DFT results

Task: estimate the vdW-DF2 result for Ag2Cu5 (space group I4/mmm) (remark: doubtful: it includes the strain energy of another functional's geometry).
Answer: ΔE_f 0.1 eV per atom

Task: estimate the GGA-PBEsol result for La3CuSiSe7 (space group #173).
Answer: ΔE_f -1.5 eV per atom

Task: estimate the HSE result for NbMo2Pt2Si6 (space group #8).
Answer: ΔE_f -0.4 eV per atom

Q: What does LDA give for CdZn3STe3 (space group #38)?
A: The ΔE_f is -0.4 eV per atom.

Task: estimate the SevenNet-l3i5 (machine-learned potential) result for Co5Pd (space group #123).
Answer: ΔE_f 0.0 eV per atom

Q: What does LDA give for Ta3Zr3GaBi2 (space group #189) (remark: doubtful: the cell's symmetry or starting geometry may have kept it from a lower structure)?
A: The ΔE_f is -0.1 eV per atom.

Q: What does r2SCAN+SOC give for TiRhCu (space group #107) (remark: doubtful: it includes the strain energy of another functional's geometry)?
A: The ΔE_f is -0.5 eV per atom.

Q: What does GGA-PBEsol give for KNa2AsO4 (space group I-42m)?
A: The ΔE_f is -1.7 eV per atom.